Computed values

| compound | space group | case | theory | remark | result |
|---|---|---|---|---|---|
| ZrAu6Al | P4/mmm, No. 123 | - | rSCAN | doubtful: it includes the strain energy of another functional's geometry | E_f -0.2 eV atom⁻¹ |
| Al3GaC2O2 | Fmm2, No. 42 | [010] axis strained by +1.6%, remaining dimensions unchanged | PBEsol | without LO-TO splitting | maximum zone-center phonon frequency (no LO-TO splitting) 797 cm^-1 |
| Bi3InS6 | R3m, No. 160 | biaxial ε∥ = +4.5%, (0001) plane | HSE06+D3(BJ) | - | calculated band gap Eg 1.0 eV |
| tellurium | R-3, No. 148 | - | CAM-B3LYP | doubtful: it includes the strain energy of another functional's geometry | relative energy E_rel (reference: P3121 structure) 29.04 meV atom⁻¹ |
| MoZnB4 | Immm | - | r2SCAN | - | E_f 0.0 eV atom⁻¹ |
| Ca3AsF3 | P21/m, No. 11 | - | HSE06 | - | calculated band gap Eg 1.5 eV |
| Na2Li2CaP2 | R-3m, No. 166 | lattice parameters set to Na2Li2SrP2 values | SG4 | doubtful | static dielectric constant κ 18 |
| FeAuF6 | R-3 | - | PBEsol | doubtful: the gap is so narrow that the bands may be inverted | electron band mass 1.01 m₀ |
| ordered Ga0.4Al0.6Sb | R3m, No. 160 | - | rev-vdW-DF2 | doubtful: it includes the strain energy of another functional's geometry | E_f -0.1 eV atom⁻¹ |
| In3Ga2P4Sb | R3m | +1.6% biaxial strain in the (0001) plane | GFN1-xTB (tight binding) | - | volume per atom 26 A^3/atom |
| γ-TiCu | P4/nmm, No. 129 | biaxial ε∥ = +1.5%, (110) plane | HSE06 | without LO-TO splitting | maximum zone-center phonon frequency (no LO-TO splitting) 311 cm^-1 |
| Cd6S3Se2Te | P3m1, No. 156 | - | r2SCAN | - | volume per atom 28 A^3/atom |
| CsLiMnTe2 | I-4m2, No. 119 | - | LAK | not the ground state | electron band mass 1.03 m₀ |
| SrMg4AsP7 | P1 | - | r2SCAN | - | direction-averaged hole mass mh (harmonic mean) 0.623 m₀; maximum phonon frequency at Γ (simulation cell) 520.5 cm^-1; mixing energy relative to Sr5AsP7 and Mg5AsP7 in the Cm structure 12.76 meV atom⁻¹ |
| Hg2SnPbAs4 | I-42m, No. 121 | lattice parameters set to Hg2SnGeAs4 values | SevenNet-0 (machine-learned potential) | - | lowest Γ-point phonon frequency excluding acoustic modes (imaginary reported as negative) 14.79 cm^-1 |
| TaRu2 | I4/mmm, No. 139 | - | TASK | - | DOS near EF (about ±0.2 eV) 0.739 states/eV per atom; mean carrier speed at the Fermi energy 4.466 10⁵ m/s |